Relaxed structures from a DFT study of these cases:
- a 2-atom Nb cluster on Al(111)
- a single Nb adatom on Al(111)
- a 3-atom Nb cluster on Al(111)
- a 4-atom Nb cluster on Al(111)
- a 5-atom Nb cluster on Al(111)
- a 6-atom Nb cluster on Al(111)

They can include metastable forms and reference structures, such as a clean host or a free molecule. Learned potentials proposed many of the starting structures, and made any amorphous part.

A slab (Al64Nb, net moment 2.4 μB), relaxed in r2SCAN+rVV10 with the first 32 atoms held:
65
Lattice="11.284 0 0 5.642 9.7722 0 0 0 25.4" pbc="T T F"
Al 1.41 0.814 2
Al 4.232 0.814 2
Al 7.052 0.814 2
Al 9.874 0.814 2
Al 2.821 3.257 2
Al 5.642 3.257 2
Al 8.463 3.257 2
Al 11.284 3.257 2
Al 4.232 5.7 2
Al 7.052 5.7 2
Al 9.874 5.7 2
Al 12.694 5.7 2
Al 5.642 8.143 2
Al 8.463 8.143 2
Al 11.284 8.143 2
Al 14.105 8.143 2
Al 2.821 1.629 4.303
Al 5.642 1.629 4.303
Al 8.463 1.629 4.303
Al 11.284 1.629 4.303
Al 4.232 4.072 4.303
Al 7.052 4.072 4.303
Al 9.874 4.072 4.303
Al 12.694 4.072 4.303
Al 5.642 6.515 4.303
Al 8.463 6.515 4.303
Al 11.284 6.515 4.303
Al 14.105 6.515 4.303
Al 7.052 8.958 4.303
Al 9.874 8.958 4.303
Al 12.694 8.958 4.303
Al 15.516 8.958 4.303
Al 2.825 0.025 6.604
Al 5.639 0.024 6.606
Al 8.47 0.014 6.582
Al 11.279 0.014 6.582
Al 4.232 2.416 6.627
Al 7.059 2.457 6.598
Al 9.874 2.472 6.599
Al 12.69 2.458 6.598
Al 2.827 4.869 6.599
Al 5.637 4.869 6.599
Al 8.471 4.918 6.639
Al 11.277 4.918 6.639
Al 4.231 7.325 6.585
Al 7.02 7.307 6.556
Al 9.874 7.333 6.571
Al 12.726 7.308 6.559
Al 8.274 8.143 8.763
Al 11.474 8.141 8.772
Al 1.373 0.835 8.914
Al 7.093 0.836 8.915
Al 9.875 0.841 8.911
Al 2.842 3.184 8.938
Al 5.623 3.184 8.937
Al 8.473 3.296 8.934
Al 11.276 3.295 8.934
Al 4.232 5.659 8.921
Al 6.992 5.66 8.935
Al 12.757 5.658 8.936
Al 5.586 8.138 8.895
Al 14.163 8.138 8.897
Al 9.874 5.787 9.079
Al 4.234 0.627 9.166
Nb 9.866 7.975 10.764

A slab (Al64Nb, net moment 2.4 μB), relaxed in r2SCAN+rVV10 with the first 32 atoms held:
65
Lattice="11.284 0 0 5.642 9.7722 0 0 0 25.4" pbc="T T F"
Al 1.41 0.814 2
Al 4.232 0.814 2
Al 7.052 0.814 2
Al 9.874 0.814 2
Al 2.821 3.257 2
Al 5.642 3.257 2
Al 8.463 3.257 2
Al 11.284 3.257 2
Al 4.232 5.7 2
Al 7.052 5.7 2
Al 9.874 5.7 2
Al 12.694 5.7 2
Al 5.642 8.143 2
Al 8.463 8.143 2
Al 11.284 8.143 2
Al 14.105 8.143 2
Al 2.821 1.629 4.303
Al 5.642 1.629 4.303
Al 8.463 1.629 4.303
Al 11.284 1.629 4.303
Al 4.232 4.072 4.303
Al 7.052 4.072 4.303
Al 9.874 4.072 4.303
Al 12.694 4.072 4.303
Al 5.642 6.515 4.303
Al 8.463 6.515 4.303
Al 11.284 6.515 4.303
Al 14.105 6.515 4.303
Al 7.052 8.958 4.303
Al 9.874 8.958 4.303
Al 12.694 8.958 4.303
Al 15.516 8.958 4.303
Al 2.827 0.014 6.582
Al 5.636 0.014 6.582
Al 8.467 0.025 6.605
Al 11.28 0.025 6.605
Al 9.874 2.416 6.626
Al 4.231 2.472 6.6
Al 7.047 2.457 6.598
Al 12.7 2.457 6.598
Al 5.634 4.918 6.639
Al 8.469 4.869 6.599
Al 11.278 4.869 6.599
Al 14.113 4.918 6.639
Al 7.085 7.307 6.557
Al 9.873 7.326 6.584
Al 12.662 7.307 6.557
Al 15.516 7.333 6.571
Al 5.832 8.143 8.769
Al 13.915 8.143 8.768
Al 1.45 0.836 8.914
Al 4.231 0.842 8.912
Al 7.013 0.836 8.914
Al 8.483 3.184 8.937
Al 11.264 3.184 8.937
Al 2.83 3.297 8.934
Al 5.633 3.297 8.934
Al 7.114 5.659 8.934
Al 9.874 5.659 8.92
Al 12.633 5.659 8.934
Al 8.52 8.138 8.896
Al 11.227 8.138 8.896
Al 4.232 5.79 9.079
Al 9.873 0.625 9.169
Nb 15.514 7.979 10.766

A slab (Al64Nb, net moment 1.4 μB), relaxed in RPBE with the first 32 atoms held:
65
Lattice="11.4993 0 0 5.7497 9.9587 0 0 0 25.8846" pbc="T T F"
Al 1.437 0.83 2.038
Al 4.313 0.83 2.038
Al 7.187 0.83 2.038
Al 10.062 0.83 2.038
Al 2.875 3.319 2.038
Al 5.75 3.319 2.038
Al 8.624 3.319 2.038
Al 11.499 3.319 2.038
Al 4.313 5.809 2.038
Al 7.187 5.809 2.038
Al 10.062 5.809 2.038
Al 12.936 5.809 2.038
Al 5.75 8.298 2.038
Al 8.625 8.298 2.038
Al 11.499 8.298 2.038
Al 14.374 8.298 2.038
Al 2.875 1.66 4.385
Al 5.75 1.66 4.385
Al 8.625 1.66 4.385
Al 11.499 1.66 4.385
Al 4.313 4.15 4.385
Al 7.187 4.15 4.385
Al 10.062 4.15 4.385
Al 12.936 4.15 4.385
Al 5.75 6.639 4.385
Al 8.625 6.639 4.385
Al 11.499 6.639 4.385
Al 14.374 6.639 4.385
Al 7.187 9.129 4.385
Al 10.062 9.129 4.385
Al 12.936 9.129 4.385
Al 15.812 9.129 4.385
Al 2.887 0.024 6.725
Al 5.737 0.023 6.726
Al 8.631 0.019 6.676
Al 11.493 0.019 6.676
Al 4.312 2.455 6.725
Al 7.194 2.505 6.695
Al 10.062 2.527 6.695
Al 12.93 2.505 6.695
Al 2.88 4.962 6.697
Al 5.744 4.962 6.697
Al 8.635 5.023 6.745
Al 11.489 5.023 6.745
Al 7.158 7.448 6.664
Al 12.966 7.448 6.665
Al 4.312 7.467 6.676
Al 10.062 7.475 6.694
Al 8.394 8.296 8.933
Al 11.73 8.296 8.935
Al 1.39 0.858 9.043
Al 7.235 0.858 9.042
Al 10.062 0.868 9.033
Al 4.312 5.758 9.05
Al 5.678 8.295 9.016
Al 14.446 8.295 9.016
Al 2.903 3.222 9.067
Al 5.722 3.222 9.066
Al 8.637 3.369 9.06
Al 11.488 3.368 9.06
Al 7.116 5.756 9.08
Al 13.009 5.756 9.08
Al 10.062 5.909 9.251
Al 4.312 0.582 9.392
Nb 10.061 8.103 10.864

A slab (Al64Nb), relaxed in PBEsol with the first 32 atoms held:
65
Lattice="11.3542 0 0 5.6771 9.833 0 0 0 25.558" pbc="T T F"
Al 1.419 0.819 2.012
Al 4.258 0.819 2.012
Al 7.096 0.819 2.012
Al 9.935 0.819 2.012
Al 2.838 3.277 2.012
Al 5.677 3.277 2.012
Al 8.516 3.277 2.012
Al 11.354 3.277 2.012
Al 4.258 5.735 2.012
Al 7.096 5.735 2.012
Al 9.935 5.735 2.012
Al 12.773 5.735 2.012
Al 5.677 8.194 2.012
Al 8.516 8.194 2.012
Al 11.354 8.194 2.012
Al 14.193 8.194 2.012
Al 2.838 1.639 4.33
Al 5.677 1.639 4.33
Al 8.516 1.639 4.33
Al 11.354 1.639 4.33
Al 4.258 4.097 4.33
Al 7.096 4.097 4.33
Al 9.935 4.097 4.33
Al 12.773 4.097 4.33
Al 5.677 6.556 4.33
Al 8.516 6.556 4.33
Al 11.354 6.556 4.33
Al 14.193 6.556 4.33
Al 7.096 9.014 4.33
Al 9.935 9.014 4.33
Al 12.773 9.014 4.33
Al 15.613 9.014 4.33
Al 2.848 0.023 6.642
Al 5.667 0.022 6.643
Al 8.524 0.017 6.605
Al 11.346 0.017 6.605
Al 7.108 2.472 6.624
Al 9.935 2.489 6.62
Al 12.762 2.472 6.624
Al 2.841 4.898 6.634
Al 5.674 4.898 6.635
Al 7.064 7.349 6.589
Al 12.805 7.349 6.59
Al 4.258 7.371 6.602
Al 9.935 7.387 6.611
Al 4.258 2.422 6.658
Al 8.521 4.958 6.668
Al 11.349 4.958 6.668
Al 8.274 8.19 8.82
Al 11.596 8.19 8.823
Al 1.375 0.841 8.949
Al 7.14 0.841 8.949
Al 9.935 0.849 8.943
Al 5.601 8.183 8.916
Al 14.269 8.183 8.916
Al 2.866 3.177 8.976
Al 5.65 3.178 8.976
Al 8.526 3.311 8.956
Al 11.344 3.311 8.956
Al 4.258 5.676 8.964
Al 7.049 5.692 9.019
Al 12.822 5.691 9.019
Al 9.935 5.803 9.068
Al 4.258 0.522 9.284
Nb 9.932 7.904 10.67

A slab (Al64Nb2), relaxed in r2SCAN+rVV10 with the first 32 atoms held:
66
Lattice="11.284 0 0 5.642 9.7722 0 0 0 25.4" pbc="T T F"
Al 1.41 0.814 2
Al 4.232 0.814 2
Al 7.052 0.814 2
Al 9.874 0.814 2
Al 2.821 3.257 2
Al 5.642 3.257 2
Al 8.463 3.257 2
Al 11.284 3.257 2
Al 4.232 5.7 2
Al 7.052 5.7 2
Al 9.874 5.7 2
Al 12.694 5.7 2
Al 5.642 8.143 2
Al 8.463 8.143 2
Al 11.284 8.143 2
Al 14.105 8.143 2
Al 2.821 1.629 4.303
Al 5.642 1.629 4.303
Al 8.463 1.629 4.303
Al 11.284 1.629 4.303
Al 4.232 4.072 4.303
Al 7.052 4.072 4.303
Al 9.874 4.072 4.303
Al 12.694 4.072 4.303
Al 5.642 6.515 4.303
Al 8.463 6.515 4.303
Al 11.284 6.515 4.303
Al 14.105 6.515 4.303
Al 7.052 8.958 4.303
Al 9.874 8.958 4.303
Al 12.694 8.958 4.303
Al 15.516 8.958 4.303
Al 8.396 4.813 6.517
Al 11.338 4.855 6.489
Al 9.902 7.423 6.516
Al 2.83 0.02 6.592
Al 8.458 0.001 6.634
Al 11.277 0.01 6.589
Al 1.421 2.442 6.595
Al 4.235 2.442 6.6
Al 7.069 2.426 6.643
Al 9.835 2.462 6.648
Al 2.828 4.877 6.595
Al 5.631 4.868 6.594
Al 7.04 7.336 6.575
Al 15.503 7.329 6.589
Al 12.658 7.351 6.649
Al 11.306 9.765 6.644
Al 9.844 5.718 8.462
Al 1.403 0.818 8.904
Al 4.272 0.782 8.936
Al 9.836 0.861 8.95
Al 2.85 3.241 8.914
Al 5.697 3.24 8.937
Al 11.282 3.217 8.906
Al 4.228 5.705 8.905
Al 7.011 5.693 8.879
Al 12.731 5.72 8.905
Al 5.614 8.16 8.9
Al 8.451 8.188 8.874
Al 7.046 0.814 9.024
Al 14.047 8.15 8.951
Al 8.612 3.547 9.765
Al 11.115 7.875 9.757
Nb 10.834 5.147 10.778
Nb 8.847 6.304 10.805

A slab (Al64Nb2), relaxed in r2SCAN+rVV10 with the first 32 atoms held:
66
Lattice="11.284 0 0 5.642 9.7722 0 0 0 25.4" pbc="T T F"
Al 1.41 0.814 2
Al 4.232 0.814 2
Al 7.052 0.814 2
Al 9.874 0.814 2
Al 2.821 3.257 2
Al 5.642 3.257 2
Al 8.463 3.257 2
Al 11.284 3.257 2
Al 4.232 5.7 2
Al 7.052 5.7 2
Al 9.874 5.7 2
Al 12.694 5.7 2
Al 5.642 8.143 2
Al 8.463 8.143 2
Al 11.284 8.143 2
Al 14.105 8.143 2
Al 2.821 1.629 4.303
Al 5.642 1.629 4.303
Al 8.463 1.629 4.303
Al 11.284 1.629 4.303
Al 4.232 4.072 4.303
Al 7.052 4.072 4.303
Al 9.874 4.072 4.303
Al 12.694 4.072 4.303
Al 5.642 6.515 4.303
Al 8.463 6.515 4.303
Al 11.284 6.515 4.303
Al 14.105 6.515 4.303
Al 7.052 8.958 4.303
Al 9.874 8.958 4.303
Al 12.694 8.958 4.303
Al 15.516 8.958 4.303
Al 8.394 4.815 6.51
Al 11.34 4.856 6.488
Al 9.902 7.422 6.522
Al 2.832 0.017 6.596
Al 8.46 0.005 6.632
Al 11.279 0.011 6.589
Al 1.423 2.441 6.594
Al 4.233 2.439 6.6
Al 7.069 2.431 6.644
Al 2.827 4.88 6.596
Al 5.627 4.867 6.59
Al 7.039 7.336 6.575
Al 15.501 7.331 6.591
Al 12.658 7.355 6.647
Al 11.309 9.768 6.641
Al 9.836 2.466 6.653
Al 9.84 5.702 8.461
Al 1.416 0.803 8.905
Al 4.288 0.758 8.941
Al 9.855 0.845 8.946
Al 2.845 3.234 8.914
Al 5.668 3.24 8.932
Al 11.296 3.203 8.906
Al 4.213 5.709 8.906
Al 7 5.675 8.868
Al 12.72 5.724 8.905
Al 5.61 8.149 8.9
Al 8.444 8.166 8.882
Al 7.067 0.852 9.018
Al 14.027 8.161 8.956
Al 8.612 3.509 9.741
Al 11.086 7.852 9.773
Nb 10.828 5.128 10.776
Nb 8.822 6.253 10.803

A slab (Al64Nb2), relaxed in RPBE with the first 32 atoms held:
66
Lattice="11.4993 0 0 5.7497 9.9587 0 0 0 25.8846" pbc="T T F"
Al 1.437 0.83 2.038
Al 4.313 0.83 2.038
Al 7.187 0.83 2.038
Al 10.062 0.83 2.038
Al 2.875 3.319 2.038
Al 5.75 3.319 2.038
Al 8.624 3.319 2.038
Al 11.499 3.319 2.038
Al 4.313 5.809 2.038
Al 7.187 5.809 2.038
Al 10.062 5.809 2.038
Al 12.936 5.809 2.038
Al 5.75 8.298 2.038
Al 8.625 8.298 2.038
Al 11.499 8.298 2.038
Al 14.374 8.298 2.038
Al 2.875 1.66 4.385
Al 5.75 1.66 4.385
Al 8.625 1.66 4.385
Al 11.499 1.66 4.385
Al 4.313 4.15 4.385
Al 7.187 4.15 4.385
Al 10.062 4.15 4.385
Al 12.936 4.15 4.385
Al 5.75 6.639 4.385
Al 8.625 6.639 4.385
Al 11.499 6.639 4.385
Al 14.374 6.639 4.385
Al 7.187 9.129 4.385
Al 10.062 9.129 4.385
Al 12.936 9.129 4.385
Al 15.812 9.129 4.385
Al 8.552 4.894 6.63
Al 11.555 4.947 6.603
Al 10.098 7.575 6.63
Al 2.887 0.021 6.699
Al 8.624 -0.001 6.735
Al 11.493 0.015 6.69
Al 1.449 2.49 6.701
Al 4.319 2.486 6.706
Al 2.881 4.969 6.701
Al 5.738 4.958 6.7
Al 7.176 7.475 6.684
Al 15.796 7.466 6.69
Al 7.211 2.469 6.755
Al 10.02 2.515 6.759
Al 12.894 7.493 6.76
Al 11.528 9.949 6.755
Al 10.025 5.832 8.601
Al 1.425 0.833 9.04
Al 4.304 5.818 9.04
Al 7.142 5.798 9.03
Al 5.71 8.322 9.026
Al 8.612 8.345 9.029
Al 4.361 0.79 9.08
Al 10.008 0.891 9.092
Al 2.901 3.305 9.053
Al 5.811 3.297 9.081
Al 11.482 3.273 9.062
Al 12.969 5.847 9.062
Al 14.296 8.313 9.092
Al 7.175 0.833 9.165
Al 8.788 3.652 10.032
Al 11.296 7.994 10.031
Nb 11.039 5.246 10.94
Nb 9.008 6.42 10.97

A slab (Al64Nb2), relaxed in PBEsol with the first 32 atoms held:
66
Lattice="11.3542 0 0 5.6771 9.833 0 0 0 25.558" pbc="T T F"
Al 1.419 0.819 2.012
Al 4.258 0.819 2.012
Al 7.096 0.819 2.012
Al 9.935 0.819 2.012
Al 2.838 3.277 2.012
Al 5.677 3.277 2.012
Al 8.516 3.277 2.012
Al 11.354 3.277 2.012
Al 4.258 5.735 2.012
Al 7.096 5.735 2.012
Al 9.935 5.735 2.012
Al 12.773 5.735 2.012
Al 5.677 8.194 2.012
Al 8.516 8.194 2.012
Al 11.354 8.194 2.012
Al 14.193 8.194 2.012
Al 2.838 1.639 4.33
Al 5.677 1.639 4.33
Al 8.516 1.639 4.33
Al 11.354 1.639 4.33
Al 4.258 4.097 4.33
Al 7.096 4.097 4.33
Al 9.935 4.097 4.33
Al 12.773 4.097 4.33
Al 5.677 6.556 4.33
Al 8.516 6.556 4.33
Al 11.354 6.556 4.33
Al 14.193 6.556 4.33
Al 7.096 9.014 4.33
Al 9.935 9.014 4.33
Al 12.773 9.014 4.33
Al 15.613 9.014 4.33
Al 8.439 4.834 6.544
Al 11.415 4.881 6.514
Al 9.967 7.482 6.542
Al 2.849 0.023 6.623
Al 11.346 0.013 6.617
Al 1.432 2.456 6.625
Al 4.265 2.454 6.633
Al 2.847 4.907 6.625
Al 5.663 4.896 6.623
Al 7.084 7.382 6.602
Al 15.597 7.374 6.616
Al 8.514 0 6.663
Al 7.116 2.437 6.686
Al 9.895 2.482 6.685
Al 12.732 7.397 6.686
Al 11.381 9.826 6.686
Al 9.903 5.756 8.475
Al 1.408 0.821 8.943
Al 11.352 3.233 8.949
Al 4.252 5.745 8.943
Al 7.048 5.731 8.915
Al 5.639 8.216 8.931
Al 8.497 8.24 8.914
Al 4.303 0.78 8.984
Al 9.885 0.877 8.993
Al 2.872 3.259 8.955
Al 5.737 3.259 8.985
Al 12.812 5.758 8.951
Al 14.119 8.206 8.994
Al 7.087 0.821 9.069
Al 8.673 3.592 9.819
Al 11.165 7.902 9.819
Nb 10.892 5.183 10.78
Nb 8.903 6.335 10.809

A slab (Al64Nb3), relaxed in r2SCAN+rVV10 with the first 32 atoms held:
67
Lattice="11.284 0 0 5.642 9.7722 0 0 0 25.4" pbc="T T F"
Al 1.41 0.814 2
Al 4.232 0.814 2
Al 7.052 0.814 2
Al 9.874 0.814 2
Al 2.821 3.257 2
Al 5.642 3.257 2
Al 8.463 3.257 2
Al 11.284 3.257 2
Al 4.232 5.7 2
Al 7.052 5.7 2
Al 9.874 5.7 2
Al 12.694 5.7 2
Al 5.642 8.143 2
Al 8.463 8.143 2
Al 11.284 8.143 2
Al 14.105 8.143 2
Al 2.821 1.629 4.303
Al 5.642 1.629 4.303
Al 8.463 1.629 4.303
Al 11.284 1.629 4.303
Al 4.232 4.072 4.303
Al 7.052 4.072 4.303
Al 9.874 4.072 4.303
Al 12.694 4.072 4.303
Al 5.642 6.515 4.303
Al 8.463 6.515 4.303
Al 11.284 6.515 4.303
Al 14.105 6.515 4.303
Al 7.052 8.958 4.303
Al 9.874 8.958 4.303
Al 12.694 8.958 4.303
Al 15.516 8.958 4.303
Al 12.717 2.484 6.537
Al 8.488 9.735 6.536
Al 16.881 9.771 6.537
Al 7.048 2.443 6.603
Al 9.845 2.401 6.598
Al 4.211 2.491 6.597
Al 5.645 4.892 6.603
Al 8.467 4.883 6.603
Al 11.278 4.928 6.563
Al 14.09 4.868 6.641
Al 7.104 7.325 6.597
Al 12.695 7.33 6.592
Al 15.483 7.303 6.563
Al 9.866 7.353 6.642
Al 11.324 9.759 6.563
Al 14.129 9.768 6.641
Al 1.411 0.815 8.668
Al 4.312 0.821 8.713
Al 11.241 3.324 8.716
Al 5.606 8.074 8.713
Al 7.099 0.816 8.93
Al 8.466 3.232 8.94
Al 5.619 3.272 8.941
Al 4.208 5.663 8.928
Al 7.075 5.718 8.94
Al 9.852 5.742 8.928
Al 12.7 5.703 8.937
Al 11.282 8.141 8.937
Al 14.103 8.15 8.938
Al 8.462 8.183 9.448
Al 9.911 0.797 9.453
Al 2.791 3.237 9.451
Nb 2.875 0.839 10.954
Nb 11.946 2.067 10.956
Nb 6.35 9.305 10.954

A slab (Al64Nb3), relaxed in RPBE with the first 32 atoms held:
67
Lattice="11.4993 0 0 5.7497 9.9587 0 0 0 25.8846" pbc="T T F"
Al 1.437 0.83 2.038
Al 4.313 0.83 2.038
Al 7.187 0.83 2.038
Al 10.062 0.83 2.038
Al 2.875 3.319 2.038
Al 5.75 3.319 2.038
Al 8.624 3.319 2.038
Al 11.499 3.319 2.038
Al 4.313 5.809 2.038
Al 7.187 5.809 2.038
Al 10.062 5.809 2.038
Al 12.936 5.809 2.038
Al 5.75 8.298 2.038
Al 8.625 8.298 2.038
Al 11.499 8.298 2.038
Al 14.374 8.298 2.038
Al 2.875 1.66 4.385
Al 5.75 1.66 4.385
Al 8.625 1.66 4.385
Al 11.499 1.66 4.385
Al 4.313 4.15 4.385
Al 7.187 4.15 4.385
Al 10.062 4.15 4.385
Al 12.936 4.15 4.385
Al 5.75 6.639 4.385
Al 8.625 6.639 4.385
Al 11.499 6.639 4.385
Al 14.374 6.639 4.385
Al 7.187 9.129 4.385
Al 10.062 9.129 4.385
Al 12.936 9.129 4.385
Al 15.812 9.129 4.385
Al 11.446 0 6.652
Al 10.032 2.439 6.71
Al 1.464 2.536 6.652
Al 4.283 2.542 6.71
Al 7.184 2.489 6.706
Al 5.75 4.983 6.706
Al 8.627 4.978 6.706
Al 11.496 5.021 6.671
Al 14.359 4.962 6.741
Al 15.777 7.446 6.671
Al 7.246 7.469 6.71
Al 10.054 7.491 6.741
Al 12.937 7.469 6.697
Al 8.651 9.913 6.652
Al 11.536 9.941 6.671
Al 14.396 9.955 6.741
Al 1.438 0.831 8.818
Al 4.388 0.839 8.864
Al 11.455 3.381 8.864
Al 5.719 8.23 8.864
Al 7.243 0.83 9.065
Al 5.723 3.329 9.077
Al 8.631 3.292 9.077
Al 4.284 5.762 9.066
Al 7.208 5.829 9.077
Al 12.95 5.807 9.079
Al 10.035 5.858 9.066
Al 11.49 8.289 9.079
Al 14.37 8.312 9.078
Al 8.639 8.305 9.749
Al 10.06 0.815 9.75
Al 2.863 3.33 9.75
Nb 2.909 0.852 11.13
Nb 12.182 2.095 11.13
Nb 6.47 9.503 11.13

A slab (Al64Nb3), relaxed in PBEsol with the first 32 atoms held:
67
Lattice="11.3542 0 0 5.6771 9.833 0 0 0 25.558" pbc="T T F"
Al 1.419 0.819 2.012
Al 4.258 0.819 2.012
Al 7.096 0.819 2.012
Al 9.935 0.819 2.012
Al 2.838 3.277 2.012
Al 5.677 3.277 2.012
Al 8.516 3.277 2.012
Al 11.354 3.277 2.012
Al 4.258 5.735 2.012
Al 7.096 5.735 2.012
Al 9.935 5.735 2.012
Al 12.773 5.735 2.012
Al 5.677 8.194 2.012
Al 8.516 8.194 2.012
Al 11.354 8.194 2.012
Al 14.193 8.194 2.012
Al 2.838 1.639 4.33
Al 5.677 1.639 4.33
Al 8.516 1.639 4.33
Al 11.354 1.639 4.33
Al 4.258 4.097 4.33
Al 7.096 4.097 4.33
Al 9.935 4.097 4.33
Al 12.773 4.097 4.33
Al 5.677 6.556 4.33
Al 8.516 6.556 4.33
Al 11.354 6.556 4.33
Al 14.193 6.556 4.33
Al 7.096 9.014 4.33
Al 9.935 9.014 4.33
Al 12.773 9.014 4.33
Al 15.613 9.014 4.33
Al 9.902 2.41 6.631
Al 4.232 2.511 6.631
Al 7.092 2.458 6.635
Al 12.796 2.505 6.565
Al 5.679 4.921 6.635
Al 8.518 4.913 6.634
Al 11.349 4.961 6.594
Al 15.576 7.348 6.593
Al 7.155 7.371 6.631
Al 12.773 7.375 6.626
Al 8.545 9.79 6.565
Al 11.395 9.816 6.594
Al 16.979 9.83 6.565
Al 14.177 4.9 6.673
Al 9.928 7.397 6.673
Al 14.215 9.828 6.673
Al 1.419 0.82 8.69
Al 4.339 0.826 8.751
Al 11.309 3.345 8.751
Al 5.641 8.121 8.75
Al 7.149 0.82 8.972
Al 5.652 3.286 8.983
Al 8.522 3.252 8.983
Al 4.231 5.69 8.972
Al 12.782 5.733 8.986
Al 7.116 5.755 8.983
Al 9.909 5.782 8.972
Al 11.347 8.188 8.986
Al 14.191 8.203 8.986
Al 9.957 0.804 9.566
Al 2.815 3.267 9.566
Al 8.518 8.221 9.564
Nb 2.873 0.841 10.967
Nb 12.027 2.068 10.967
Nb 6.389 9.381 10.967

A slab (Al64Nb4, net moment 0.4 μB), relaxed in r2SCAN+rVV10 with the first 32 atoms held:
68
Lattice="11.284 0 0 5.642 9.7722 0 0 0 25.4" pbc="T T F"
Al 1.41 0.814 2
Al 4.232 0.814 2
Al 7.052 0.814 2
Al 9.874 0.814 2
Al 2.821 3.257 2
Al 5.642 3.257 2
Al 8.463 3.257 2
Al 11.284 3.257 2
Al 4.232 5.7 2
Al 7.052 5.7 2
Al 9.874 5.7 2
Al 12.694 5.7 2
Al 5.642 8.143 2
Al 8.463 8.143 2
Al 11.284 8.143 2
Al 14.105 8.143 2
Al 2.821 1.629 4.303
Al 5.642 1.629 4.303
Al 8.463 1.629 4.303
Al 11.284 1.629 4.303
Al 4.232 4.072 4.303
Al 7.052 4.072 4.303
Al 9.874 4.072 4.303
Al 12.694 4.072 4.303
Al 5.642 6.515 4.303
Al 8.463 6.515 4.303
Al 11.284 6.515 4.303
Al 14.105 6.515 4.303
Al 7.052 8.958 4.303
Al 9.874 8.958 4.303
Al 12.694 8.958 4.303
Al 15.516 8.958 4.303
Al 5.666 0.062 6.526
Al 11.305 4.863 6.519
Al 9.827 7.348 6.492
Al 12.732 7.3 6.54
Al 11.25 0.003 6.583
Al 1.426 2.443 6.566
Al 9.829 2.442 6.634
Al 4.257 2.489 6.57
Al 8.394 4.839 6.597
Al 2.828 4.896 6.618
Al 5.648 4.9 6.627
Al 7.038 7.323 6.64
Al 15.511 7.333 6.623
Al 8.438 9.77 6.572
Al 7.073 2.424 6.715
Al 14.058 9.769 6.682
Al 9.816 5.734 8.601
Al 11.23 8.162 8.576
Al 4.223 0.907 8.763
Al 11.324 3.204 8.833
Al 1.393 0.831 8.876
Al 2.86 3.284 8.899
Al 5.632 8.181 8.936
Al 9.798 0.826 8.95
Al 5.73 3.289 8.978
Al 4.258 5.698 8.958
Al 12.689 5.659 8.965
Al 14.127 8.104 8.999
Al 8.445 8.246 9.008
Al 7.055 5.778 9.071
Al 8.547 3.342 9.319
Al 6.982 0.693 9.482
Nb 10.795 4.883 10.869
Nb 10.4 9.135 10.895
Nb 12.068 7.46 10.97
Nb 9.317 6.647 11.091

A slab (Al64Nb4), relaxed in r2SCAN+rVV10 with the first 32 atoms held:
68
Lattice="11.284 0 0 5.642 9.7722 0 0 0 25.4" pbc="T T F"
Al 1.41 0.814 2
Al 4.232 0.814 2
Al 7.052 0.814 2
Al 9.874 0.814 2
Al 2.821 3.257 2
Al 5.642 3.257 2
Al 8.463 3.257 2
Al 11.284 3.257 2
Al 4.232 5.7 2
Al 7.052 5.7 2
Al 9.874 5.7 2
Al 12.694 5.7 2
Al 5.642 8.143 2
Al 8.463 8.143 2
Al 11.284 8.143 2
Al 14.105 8.143 2
Al 2.821 1.629 4.303
Al 5.642 1.629 4.303
Al 8.463 1.629 4.303
Al 11.284 1.629 4.303
Al 4.232 4.072 4.303
Al 7.052 4.072 4.303
Al 9.874 4.072 4.303
Al 12.694 4.072 4.303
Al 5.642 6.515 4.303
Al 8.463 6.515 4.303
Al 11.284 6.515 4.303
Al 14.105 6.515 4.303
Al 7.052 8.958 4.303
Al 9.874 8.958 4.303
Al 12.694 8.958 4.303
Al 15.516 8.958 4.303
Al 9.834 2.465 6.528
Al 14.038 9.729 6.527
Al 5.635 0.003 6.623
Al 1.424 2.419 6.552
Al 4.283 2.433 6.559
Al 5.639 4.897 6.616
Al 8.425 4.866 6.587
Al 11.308 4.904 6.555
Al 14.096 4.939 6.598
Al 4.238 7.34 6.624
Al 7.049 7.34 6.621
Al 9.862 7.383 6.569
Al 5.691 9.757 6.556
Al 2.809 0.038 6.658
Al 7.082 2.438 6.654
Al 12.671 7.308 6.655
Al 9.802 0.715 8.574
Al 11.254 3.174 8.732
Al 2.952 3.265 8.691
Al 9.825 5.773 8.705
Al 5.733 3.273 8.94
Al 14.085 8.12 8.944
Al 8.447 8.21 8.94
Al 4.257 0.825 8.978
Al 7.075 0.827 9.013
Al 4.238 5.721 8.972
Al 7.055 5.708 8.954
Al 11.274 8.145 8.976
Al 5.653 8.202 9.009
Al 1.405 0.908 9.273
Al 8.577 3.271 9.314
Al 12.695 5.697 9.306
Nb 10.349 1.582 10.896
Nb 12.827 3.311 10.935
Nb 10.634 4.569 10.94
Nb 11.075 2.722 12.71
